Calculated properties

formula & case & theory & remark & ²⁰⁹Bi isotropic hyperfine coupling constant A_iso [MHz] & b for ²⁰⁹Bi (A∥ = a + 2b) [MHz] \\
\hline
β-N₄Si₃ & Bi_Si defect, charge 0, spin 1/2, about Cs symmetry, nucleus: Bi with 4 N at 2.09 to 2.11 Å, part of the defect, 2.11 Å from the atom with the most spin & r2SCAN on HSE06 geometries & this charge is never the stable one; the isotropic part lacks core polarization & 24847 & -34.2 \\
monoclinic HfO₂ & Bi_Hf defect, charge 0, spin 1/2, about C1 symmetry, nucleus: Bi with 7 O at 2.12 to 2.41 Å, part of the defect and with the most spin & HSE & this charge is never the stable one; the isotropic part lacks core polarization & 30217 & 26.7 \\